Calculated properties

elementary step Si3H8* ⟶ SiH3SiH2* + SiH3* on NiSi2(111) (Si termination) precovered with 5.2 CH2CHCH2/nm², lateral cell area: 1.15 nm² by r2SCAN+rVV10//rev-vdW-DF2 (remark: the same calculation in rev-vdW-DF2 missed its lab check on clean surfaces' barriers; the surface itself rearranges; the layer has a lower arrangement that the search missed; the search may have missed a lower arrangement of the layer; no saddle, and the path may rise further) -> forward barrier on the proposed reaction coordinate, measured from the adsorbed reactant 2.89 eV
InAl7N8 [No. 8], lithium at the indium position, ordered alloy by DD-RSH-CAM -> Li–N nearest-neighbour bond length for charge -1 1.93 Å, displacement of Li from the lattice site in charge state -1 0.21 Å, Li–N nearest-neighbour bond length for charge -2 1.99 Å, displacement of Li from the lattice site in charge state -2 0.02 Å
amorphous InGaZnO4 with 6.9 OH per nm², etch step *Zn + *OH + HF(g) + NH3(g) → *Zn-F + H2O(g) + NH3(g) (HF turning OH into H2O, with NH3 as the proton's relay, with its F going to Zn), 1.16 nm² cell by HSE06-D3(BJ)//r2SCAN+rVV10 (remark: not checked against measurements; a better way to the gas may need less; one patch of a glass that a learned potential made; the product is barely a minimum; the surface is metastable, as it has a lower form) -> desorption energy of the two gaseous products together 1.95 eV
hydroxylated (101) face of α-cristobalite SiO2 with 4.9 OH nm⁻² present as single silanols, band of the antisymmetric Ru-C stretch of CH bonded to two C and Ru (one mode per cell) at the reacting site after the step O-H* + Ru(EtCp)(dmpd) → O-Ru(EtCp)* + Hdmpd (dmpd = 2,4-dimethylpentadienyl), A_cell = 1.6 nm² by rev-vdW-DF2 (remark: not checked against measurements; the product may have lower forms) -> IR band intensity per simulation cell (electric field along the surface normal) 2.0 km/mol
one adsorbed N atom on an Ru(10-10) substrate by PBEsol -> nearest-neighbor Ru distance at the saddle point of the minimum-barrier hop 1.85 Å, adatom height at the transition state of the easiest hop, relative to the clean surface's outermost atom 0.98 Å, Bader charge at the saddle point for the most favorable hop -0.77 e, adatom spin moment magnitude (Hirshfeld) at the lowest-barrier hopping saddle point 0.00 Bohr magnetons
the aqueous equilibrium [Ta(C3H2O4)(C3H3O4)(OH)2(H2O)] ⇌ [Ta(C3H2O4)(C3H3O4)(OH)3]⁻ + H⁺, ligand, in any protonation state: malonate by PBE0-D3(BJ)/SMD//B3LYP-D4 with no outer waters and a literature proton hydration energy (remark: the same calculation in ωB97M-V/SMD missed its lab check; the method's mean absolute error on like measurements is 4.1 log units) -> acid dissociation exponent at 25 °C -4.4
amorphous In-Ga-Zn oxide (In:Ga:Zn = 4:1:1), O atom (bonded to 3 In and 1 Ga; to 2 In and 1 Ga without the defect; 3.44 Å from the defect) at interstitial H (charge +1; as a hydroxyl; nearest metals Ga at 2.7 Å, In at 2.7 Å, In at 2.8 Å, In at 2.9 Å and In at 3.0 Å) by r2SCAN (remark: such values missed their lab check; a learned potential made the glass; includes a lasting rearrangement of the glass) -> ¹⁷O QCC (C_Q) -2.22 MHz, EFG tensor asymmetry 0.72
Mo [No. 229], cleavage fracture on a (100) plane decorated with Si_Mo substitutional defects, 2.52 Si atoms/nm² (1 per 4 primitive surface cells), charge-neutral supercell, cleaved between atomic layers 1.58 Å apart by RPBE on rescaled r2SCAN geometries (remark: not checked against measurements; may be of another magnetic state) -> change in the work of rigid separation from the pure host value, per silicon atom -1.42 eV, σ_max of the rigid traction–separation curve (estimated at the r²SCAN peak position) 35.8 GPa, peak traction change Δσ_max/σ_max,0 relative to the pure crystal (estimated at the r²SCAN peak opening) -3.5 %